Computed values

[r2SCAN on HSE06 geometries] monoclinic zirconia (space group P2_1/c), strontium replacing zirconium next to tantalum replacing zirconium (SrZr–TaZr), charge 0, spin 1/2, about C1 symmetry, nucleus: Zr with 7 O at 2.04 to 2.24 Å, 3.13 Å from the atom with the most spin (remark: this charge is never the stable one; the isotropic part is numerically unsure by about 3 MHz; the isotropic part lacks core polarization; in a test radical the isotropic part was over 25% off the all-electron value): isotropic ⁹¹Zr hyperfine coupling a = 4.41 MHz
[HSE06] ordered Hf0.5Zr0.5O2 (space group Pc), scandium replacing hafnium next to strontium replacing hafnium (ScHf–SrHf), polar orthorhombic phase, Hf and Zr in alternate (001) planes, charge 0, spin 1/2, about C1 symmetry, nucleus: Zr with 7 O at 2.01 to 2.29 Å, 4.04 Å from the atom with the most spin (remark: a lower, rearranged state exists; the isotropic part is numerically unsure by about 3 MHz; the isotropic part lacks core polarization): isotropic ⁹¹Zr hyperfine coupling a = -19.1 MHz